Computed values

We ran PBEsol on CdZnSSe (P63mc) and found that its median photon energy of the optical transitions is 5.278 eV.